Task: estimate the r2SCAN+rVV10 result for PbLuCuTe3 in Cmcm.
Answer: net spin moment 0.00 Bohr magnetons per atom